inverse perovskite Sr<sub>3</sub>PbO by r2SCAN+rVV10 => Fermi-level DOS including spin-orbit effects 0.004 per eV per atom
cubic intermetallic MgRuRhSn (space group F-43m) by r²SCAN => Fermi-level DOS including spin-orbit effects 0.30 per eV per atom
orthorhombic intermetallic CaLaAu<sub>2</sub> (space group Amm2) by r²SCAN => Fermi-level DOS including spin-orbit effects 0.67 per eV per atom
tetragonal intermetallic TaNb<sub>2</sub>W<sub>3</sub> (space group P4/mmm) by r²SCAN => Fermi-level DOS including spin-orbit effects 0.67 per eV per atom, E<sub>coh</sub> with spin-orbit coupling 7.22 eV atom⁻¹
orthorhombic TaNi<sub>2</sub>B<sub>4</sub> (tantalum nickel boride) (space group Immm) by r²SCAN => Fermi-level DOS including spin-orbit effects 0.38 per eV per atom, E<sub>coh</sub> with spin-orbit coupling 6.36 eV atom⁻¹
rhombohedral Mn<sub>2</sub>CrTiTe<sub>6</sub> (manganese chromium titanium telluride) (space group R3) by r2SCAN+rVV10 => Fermi-level DOS including spin-orbit effects 0.35 per eV per atom
tetragonal AuAs<sub>3</sub>Te<sub>4</sub> (space group I4/mmm) by r2SCAN+rVV10 => Fermi-level DOS including spin-orbit effects 0.44 per eV per atom
tetragonal LaY<sub>2</sub>Sb<sub>2</sub> (lanthanum yttrium antimonide) (space group P4/mbm) by r2SCAN+rVV10 => Fermi-level DOS including spin-orbit effects 0.39 per eV per atom
Ca5Au2Ge2 (space group Cmce) by r²SCAN => Fermi-level DOS including spin-orbit effects 0.47 per eV per atom
orthorhombic intermetallic V<sub>2</sub>CoIr<sub>5</sub> (space group Pbam) by r²SCAN => Fermi-level DOS including spin-orbit effects 0.43 per eV per atom, E<sub>coh</sub> with spin-orbit coupling 6.19 eV atom⁻¹
Cu6AuZn5 (space group Immm) by r²SCAN => Fermi-level DOS including spin-orbit effects 0.26 per eV per atom
orthorhombic intermetallic AuIn (space group Pnma) by r²SCAN => Fermi-level DOS including spin-orbit effects 0.28 per eV per atom
orthorhombic intermetallic Nb<sub>5</sub>Rh<sub>6</sub>Sn (space group Cmmm) by r²SCAN => Fermi-level DOS including spin-orbit effects 0.78 per eV per atom
monoclinic TaMnP (tantalum manganese phosphide) (space group P2<sub>1</sub>/m) by r²SCAN => Fermi-level DOS including spin-orbit effects 0.41 per eV per atom, E<sub>coh</sub> with spin-orbit coupling 5.46 eV atom⁻¹
orthorhombic intermetallic V<sub>14</sub>CrIr (space group Cmmm) by r²SCAN => Fermi-level DOS including spin-orbit effects 1.17 per eV per atom, E<sub>coh</sub> with spin-orbit coupling 4.81 eV atom⁻¹
cubic intermetallic MgZrAu<sub>2</sub> (space group Fm-3m) by r²SCAN => Fermi-level DOS including spin-orbit effects 0.49 per eV per atom
orthorhombic intermetallic Ca<sub>3</sub>Pt<sub>2</sub>Au (space group Cmmm) by r²SCAN => Fermi-level DOS including spin-orbit effects 0.33 per eV per atom
monoclinic Sb<sub>2</sub>Se (space group C2/m) by r2SCAN+rVV10 => Fermi-level DOS including spin-orbit effects 0.32 per eV per atom
orthorhombic InTe<sub>2</sub> (indium telluride) (space group Cmcm) by r2SCAN+rVV10 => Fermi-level DOS including spin-orbit effects 0.27 per eV per atom
V2PdPt (space group Cmmm) by r²SCAN => Fermi-level DOS including spin-orbit effects 0.91 per eV per atom
Ca2Ni4PtGe3 (space group P-4m2) by r²SCAN => Fermi-level DOS including spin-orbit effects 0.76 per eV per atom
tetragonal Zr<sub>2</sub>Pd<sub>9</sub>Sb (zirconium palladium antimonide) (space group P4/mmm) by r²SCAN => Fermi-level DOS including spin-orbit effects 0.30 per eV per atom
orthorhombic intermetallic Cr<sub>5</sub>Rh<sub>6</sub>Sn (space group Immm) by r²SCAN => Fermi-level DOS including spin-orbit effects 0.83 per eV per atom
cubic intermetallic ZrCo<sub>4</sub>Sn (space group F-43m) by r²SCAN => Fermi-level DOS including spin-orbit effects 1.09 per eV per atom